First-principles data

[DFT-r2SCAN] calcium magnesium niobium boride (CaMgNb2B8) (space group Immm): ρ_calc = 4.658 g/cc, mean NN distance = 2.016 angstrom, cell parameter a = 3.084 angstrom, cell length b = 5.326 angstrom, length of lattice vector c = 14.61 angstrom, average nearest-neighbor distance at the 18-coordinate Mg site = 2.788 angstrom
[DFT-PBEsol] cesium tin gallium chloride (CsSnGaCl6) (space group P312): atomic volume = 33.8 Å³ per atom